Simulation summary

Ba3IrO5 (P4bm) by DFT-r2SCAN → cell volume per atom 18.3 Å³/atom
BiCuNi2O6 (Pc) by r²SCAN+U+rVV10 → calculated smallest valence-to-conduction band separation at the same k-point 0.63 eV
Cu2Zn3O4 (P1) by DFT-r2SCAN → theoretical density 5.81 g cm⁻³, energy above the lowest-energy combination of other phases 59 meV/atom, E_coh 3.82 eV atom⁻¹, N(EF) 0.03 per eV per atom
Ag4ZnS3 (Pca21) by r²SCAN+rVV10 → magnetic moment per atom 0.00 μB per atom
LaMnCuGe2 (I-4m2) by DFT-r2SCAN → rigidity modulus 58 GPa, E 143 GPa
Hf2Ta2B2C3 (P-3m1) by DFT-r2SCAN → rigidity modulus 228.1 GPa, E 541 GPa
(110) GeV2S4 surface (Fd-3m) by DFT-r2SCAN → surface energy 0.67 J/m2
Li2LaCu3Ru2O12 (Pn-3) by r²SCAN+U → rigidity modulus 76 GPa, E 191 GPa
Mn3AlB (Pm-3m) by DFT-r2SCAN → site magnetic moment (max.) 2.96 Bohr magnetons, μ0M 1.67 T, magnitude of the spin polarization at the Fermi level 21 %, energy of the lowest non-ferromagnetic order relative to the ferromagnetic state 57.2 meV per magnetic atom
Zr2Mn5Sn3 (R3m) by DFT-r2SCAN → magnetic moment per atom 1.66 μB per atom
Sr2Fe5Pt12 (R-3m) by DFT-r2SCAN → formation enthalpy -0.43 eV atom⁻¹
SrCd2Sb2 (P-3m1) by r²SCAN+rVV10 → formation enthalpy -0.64 eV atom⁻¹
Ni2Ga2O5 (P21/m) by r²SCAN+U → formation enthalpy -1.76 eV atom⁻¹
Li2HgO2 (R-3m) by DFT-HSE06 → calculated smallest valence-to-conduction band separation at the same k-point 3.79 eV
Co4Ni4Pt (I4/mmm) by DFT-r2SCAN → theoretical density 10.95 g cm⁻³, energy above the lowest-energy combination of other phases 34 meV/atom, E_coh 4.83 eV atom⁻¹, N(EF) 0.89 per eV per atom
ordered In0.6Al0.4N (R3m) by DFT-r2SCAN → theoretical density 5.78 g cm⁻³, energy above the lowest-energy combination of other phases 126 meV/atom, E_coh 4.42 eV atom⁻¹
Ba2La2NbAs5 (P2_1/m) by DFT-r2SCAN → calculated E_gap 0.40 eV
MgCr2ZrTe5 (Cm) by r²SCAN+rVV10 → site magnetic moment (max.) 3.69 Bohr magnetons, μ0M 0.00 T, magnitude of the spin polarization at the Fermi level 0.00 %, energy of the lowest non-ferromagnetic order relative to the ferromagnetic state -7 meV per magnetic atom
Ca2YP (Immm) by DFT-r2SCAN → site magnetic moment (max.) 0.06 Bohr magnetons, μ0M 0.02 T, magnitude of the spin polarization at the Fermi level 18 %
GaV3O8 (Cm) by r²SCAN+U → theoretical density 4.26 g cm⁻³, energy above the lowest-energy combination of other phases 29 meV/atom
KV4O8(PO4)·4H2O (P2/c) by r²SCAN+U → magnetic moment per atom 0.00 μB per atom
GeAs2Se5 (P2_1/c) by r²SCAN+rVV10 → formation enthalpy -0.18 eV atom⁻¹
CrRuTe3 (P2/m) by r²SCAN+rVV10 → site magnetic moment (max.) 3.78 Bohr magnetons, μ0M 0.30 T, magnitude of the spin polarization at the Fermi level 95 %, energy of the lowest non-ferromagnetic order relative to the ferromagnetic state -6 meV per magnetic atom
Hf8CoPd9Sn8 (F-43m) by DFT-r2SCAN → calculated E_gap 0.00 eV
ordered Mg0.25Cd0.5Zn0.25SiAs2 (P-4), light: 638, lifetime: 1, gap: HSE06, bands: semilocal by a photovoltaic cell's simulation (drift-diffusion, with HSE06's gap and AMSET on r²SCAN's bands) → PCE under a 638 nm laser 51.7 %, open-circuit voltage under 638 nm laser illumination 1.29 V, short-circuit responsivity under a 638 nm laser 494 mA/W, FF under 638 nm laser irradiation 81 %
ScSb3Te6 (P2_1/m) by r²SCAN+rVV10 → formation enthalpy -0.46 eV atom⁻¹
TaMoC (C2/m), (31-1) surface by DFT-r2SCAN → surface energy 2.38 J/m2
Mg2Si2Te3 (R-3m) by optB86b-vdW → magnetic moment per atom 0.00 μB per atom
Nb3TcO10 (I4/mmm), double counting: following, bands: pbesol, kelvin: 600 by PBEsol+DMFT at 600 K, paramagnetic → band gap of the paramagnetic state from DMFT 0.0 eV, effective mass enhancement from dynamical mean-field theory 1.60, coefficient of the T-linear electronic heat capacity per formula unit in DMFT 30.0 mJ/(mol K²), largest persistent on-site moment along one axis in the paramagnetic DMFT solution 0.54 Bohr magnetons, largest instantaneous local magnetic moment along one axis from DMFT 1.77 Bohr magnetons
Au5VO4 (I-4m2) by r²SCAN+U → site magnetic moment (max.) 1.33 Bohr magnetons, μ0M 0.13 T, magnitude of the spin polarization at the Fermi level 68 %, energy of the lowest non-ferromagnetic order relative to the ferromagnetic state 7 meV per magnetic atom
CoPd6AuSe4S4 (P-4) by DFT-PBEsol → rigidity modulus 24 GPa, E 69 GPa
AgPdNbO4 (C2) by DFT-r2SCAN → formation enthalpy -1.59 eV atom⁻¹